Calculated properties

- amorphous GaZnO_x (Ga/Zn = 1/1), Ga atom (with a share of the trapped electrons; neighbours O at 1.84, 1.97 and 1.98 Å; nearest metal Zn at 2.65 Å; 1.62 Å from the defect) at an O vacancy (charge 0; the missing O was bonded to 1 Ga and 3 Zn; nearest metals Zn at 1.6 Å, Ga at 1.6 Å, Zn at 1.8 Å, Ga at 3.0 Å and Zn at 3.0 Å): r2SCAN (remark: a learned potential made the glass) number of s electrons gained within the atom's sphere on introducing the defect 0.10
- amorphous Ga-Zn oxide (Ga:Zn = 5:1), Ga atom (with a share of the trapped electrons; neighbours O at 1.85, 1.94, 2.01 and 2.19 Å; nearest metal Ga at 2.49 Å; 1.51 Å from the defect) at an O vacancy (charge 0; the missing O was bonded to 3 Ga; nearest metals Ga at 1.5 Å, Ga at 1.5 Å, Ga at 2.0 Å, Ga at 3.2 Å and Zn at 3.3 Å): r2SCAN (remark: a learned potential made the glass) number of s electrons gained within the atom's sphere on introducing the defect 0.06
- a-InGaZnO (In:Ga:Zn = 3:1:1), In atom (with a share of the trapped electrons; neighbours O at 2.14, 2.16, 2.24 and 2.30 Å; nearest metal In at 2.91 Å; 1.85 Å from the defect) at an O vacancy with one H 3.4 Å away (charge -1; as H on metal; the missing O was bonded to 2 In, 1 Ga and 1 Zn; the metals nearest to the vacant site are In at 1.9 Å, In at 1.9 Å, In at 2.5 Å, Zn at 2.5 Å and Ga at 3.3 Å): r2SCAN (remark: a learned potential made the glass; metals trap two of the electrons, and in HSE06 such forms are almost never as stable as charge +1) number of s electrons gained within the atom's sphere on introducing the defect 0.11